When the band of the antisymmetric N-C stretch of CH3 bonded to N (mixed with the rock of CH3 bonded to N; the 3rd highest in wavenumber of 3 such; one mode per cell) at the reacting site after the step Hf-O-H* + SiH(NMe2)3 → Hf-O-SiH(NMe2)2* + HNMe2 (earlier: HfCl4 binds at O-H and loses Cl as HCl, then H2O replaces the grafted group's Cl with OH, releasing HCl (three times)) on (101) surface of α-cristobalite SiO2 with 4.9 Q³ silanols/nm² (1.6 nm² supercell) is calculated with PBEsol (remark: not checked against measurements; the product may have lower forms; rough, from few k-points), the IR intensity per cell summed over both in-plane directions is 2.0 km/mol. When the band of the bend of CH bonded to two C and Ru (the 4th highest in wavenumber of 5 such; 2 modes per cell) at the reacting site after the step O-H* + RuCp2 → O-Ru(C5H5)* + CpH on hydroxyl-covered (0001) face of alpha-Al2O3 with 15.3 bridged OH groups/nm² (1.4 nm² supercell) is calculated with rev-vdW-DF2 (remark: not checked against measurements; the product may have lower forms), the IR intensity per cell with the field normal to the surface is 6.4 km/mol. When the band of the symmetric Si-O stretch of O bonded to two Si (mixed with the symmetric Si-C stretch of CH3 bonded to Si; one mode per cell) at the reacting site after the step O-H* + SiMe3(NMe2) → O-SiMe3* + HNMe2 on Si(100)-(2×1), with one OH and one H on each dimer, and every OH on the same side of the row (1.2 nm² cell) is calculated with PBEsol (remark: not checked against measurements; the product may have lower forms; rough, from few k-points), the IR intensity per cell summed over both in-plane directions is 11 km/mol. We ran PBEsol on the band of the bend of OH bonded to Ga and Hf (mixed with the rock of CH3 bonded to C; the higher in wavenumber of 2 such; one mode per cell) at the reacting site after the step O-H* + GaEt3 → O-GaEt2* + C2H6 on hydroxylated (-111) face of monoclinic-phase HfO2 with singly coordinated OH at 2.3 nm⁻² and bridging OH at 2.3 nm⁻² (1.3 nm² supercell) (remark: not checked against measurements; the product may have lower forms) and found that its IR intensity per cell with the field normal to the surface is 0.3 km/mol. When the band of the symmetric Si-C stretch of CH3 bonded to Si (one mode per cell) at the reacting site after the step SiMe3* → SiMe2* + Me* (earlier: SiMe3(NMe2) dissociates at its bond to NMe2) on adsorbate-free Ir(111) (1.0 nm² supercell) is calculated with rev-vdW-DF2 (remark: not checked against measurements; the product may have lower forms), the IR intensity per cell with the field normal to the surface is 13 km/mol. When the band of the C-H stretch of CH bonded to Al and two C (mixed with the C-H stretch of CH bonded to two C; one mode per cell) at the reacting site after the step RuCp2 → Ru(C5H5)* + C5H5* on adsorbate-free Al(111) (1.1 nm² supercell) is calculated with r²SCAN+rVV10 (remark: not checked against measurements; the product may have lower forms), the IR intensity per cell with the field normal to the surface is 0.0 km/mol. We ran rev-vdW-DF2 on the band of the skeletal bend at N bonded to two C and Ru (mixed with the skeletal bend at Ru bonded to N and 9 Ru; one mode per cell) at the reacting site after the step SiH3(NiPr2) → SiH3* + NiPr2* on adsorbate-free Ru(0001) (1.0 nm² supercell) (remark: not checked against measurements; the product may have lower forms) and found that its IR intensity per cell with the field normal to the surface is 1.2 km/mol. When the band of the Ga-O stretch of OH bonded to Ga (4 modes per cell) at the reacting site before the step O-H* + SiMe3(NMe2) → O-SiMe3* + HNMe2 on GaAs(110) passivated with one OH group on every outermost Ga and one H atom on every outermost As (1.4 nm² supercell) is calculated with PBEsol (remark: not checked against measurements), the IR intensity per cell with the field normal to the surface is 63 km/mol. When the band of the symmetric N-H stretch of NH2 bonded to Si (one mode per cell) at the reacting site after the step N-H* + HfBr4 → N-HfBr3* + HBr on (0001) surface of β-Si3N4 bearing 6.0 NH2 and 6.0 NH per square nanometer (1.5 nm² supercell) is calculated with r²SCAN+rVV10 (remark: not checked against measurements; the product may have lower forms), the IR intensity per cell with the field normal to the surface is 2.2 km/mol. When the band of the symmetric Mo-F stretch of F bonded to three Mo (one mode per cell) at the reacting site before the step F* + BF2* → BF3 (earlier: BF3 dissociates at its bond to F) on bare Mo(110) (1.1 nm² cell) is calculated with r²SCAN+rVV10 (remark: not checked against measurements), the IR intensity per cell with the field normal to the surface is 2.1 km/mol.